Calculated properties

- Ag3 F8 Se1 (C222): r²SCAN (remark: has imaginary modes; may be too low, without LO-TO splitting) highest lattice vibrational frequency 508 1/cm
- Cu2 In2 S1 Te3 (C2), electrons: r²SCAN + SOC (remark: The undoped crystal's own electrons and holes change the coefficient by 10 μV/K or more up to 10¹⁸ per cm³ at 600 K and up to 10¹⁹ at 900 K, and the second set's often at heavier doping and lower temperature too. Those values hang on the gap, and on giving electrons and holes the same relaxation time. r2SCAN usually makes a gap too narrow. HSE06 gives these bands a gap of 0.85 eV) 900 K Seebeck coefficient when doped to 1e+18 carriers per cubic centimeter -180 μV K⁻¹, 900 K Seebeck coefficient when doped to 1e+19 carriers per cubic centimeter -201 μV K⁻¹, 900 K Seebeck coefficient when doped to 1e+20 carriers per cubic centimeter -142 μV K⁻¹
- LiAlSe2 (Pna21), electrons: r²SCAN + SOC maximum S²σ/τ at 300 K 20 ×10¹⁰ W/(m K² s), maximum S²σ/τ at 600 K 42 ×10¹⁰ W/(m K² s), maximum S²σ/τ at 900 K 57 ×10¹⁰ W/(m K² s)
- LaInO3 (P63/mmc), holes: r²SCAN + SOC 300 K Seebeck coefficient when doped to 1e+18 carriers per cubic centimeter 819 μV K⁻¹, 300 K Seebeck coefficient when doped to 1e+19 carriers per cubic centimeter 621 μV K⁻¹, 300 K Seebeck coefficient when doped to 1e+20 carriers per cubic centimeter 423 μV K⁻¹, 300 K Seebeck coefficient when doped to 1e+21 carriers per cubic centimeter 226 μV K⁻¹
- barium hexafluorophosphate (P4̄m2), electrons: r²SCAN + SOC 300 K Seebeck coefficient when doped to 1e+18 carriers per cubic centimeter -438 μV K⁻¹, 300 K Seebeck coefficient when doped to 1e+19 carriers per cubic centimeter -245 μV K⁻¹, 300 K Seebeck coefficient when doped to 1e+20 carriers per cubic centimeter -87 μV K⁻¹
- As2 Ba1 O8 Zr1 (C2/m), electrons: HSE06 + SOC 300 K Seebeck coefficient when doped to 1e+18 carriers per cubic centimeter -568 μV K⁻¹, 300 K Seebeck coefficient when doped to 1e+19 carriers per cubic centimeter -370 μV K⁻¹, 300 K Seebeck coefficient when doped to 1e+20 carriers per cubic centimeter -173 μV K⁻¹, 300 K Seebeck coefficient when doped to 1e+21 carriers per cubic centimeter -28 μV K⁻¹
- Cu2 Mg1 S3 Se1 Si1 (Cm): r²SCAN mean force-constant self-term for Cu 63 N/m, mean force-constant self-term for Mg 97 N/m, mean force-constant self-term for Si 270 N/m, mean force-constant self-term for Se 154 N/m, mean force-constant self-term for S 167 N/m
- Sr6YCr(BO3)6 (R-3): r²SCAN+U and HSE06 optical permittivity ε_opt 3.03, lattice contribution to the permittivity ε_latt 7.08, optical index n 1.74, Δn 0.032, reflectance R (hν < E_g) 0.073, electronic polarizability 37.8 Å³ per formula unit